Computed values

| compound | space group | case | functional | result |
|---|---|---|---|---|
| Zr4CuZn | P4/mmm | - | HSE06 hybrid DFT | lowest Γ-point phonon frequency excluding acoustic modes (imaginary reported as negative) 77.86 1/cm |
| Sc<sub>3</sub>GeSe<sub>2</sub> | Immm, No. 71 | uniaxially strained by +3% along [100], zero transverse strain | HSE12 | lowest Γ-point phonon frequency excluding acoustic modes (imaginary reported as negative) 110.2 1/cm |
| SbInF<sub>6</sub> | R-3, No. 148 | constrained to the SbRhF<sub>6</sub> lattice | r2SCAN meta-GGA | lowest Γ-point phonon frequency excluding acoustic modes (imaginary reported as negative) 54.75 1/cm |
| FePt<sub>3</sub> | I4/mmm, No. 139 | - | DFT (PBEsol) | lowest Γ-point phonon frequency excluding acoustic modes (imaginary reported as negative) 103.2 1/cm |
| CaY2Zn2Au | I4mm | - | r2SCAN meta-GGA | lowest Γ-point phonon frequency excluding acoustic modes (imaginary reported as negative) 30.42 1/cm |
| In<sub>4</sub>BAs<sub>5</sub> | I-4, No. 82 | - | r2SCAN meta-GGA | lowest Γ-point phonon frequency excluding acoustic modes (imaginary reported as negative) 68.81 1/cm |
| La<sub>6</sub>MnZnN<sub>2</sub> | I4/mmm, No. 139 | ε<sub>biax</sub> = -2.4% in the (110) plane | MACE-MPA-0 (machine-learned potential) | lowest Γ-point phonon frequency excluding acoustic modes (imaginary reported as negative) 32.03 1/cm |
| CaTaNbO6 | Cm | - | r2SCAN meta-GGA | lowest Γ-point phonon frequency excluding acoustic modes (imaginary reported as negative) 131.1 1/cm; average high-frequency dielectric constant 3.838; directionally averaged long-wavelength refractive index 1.959 |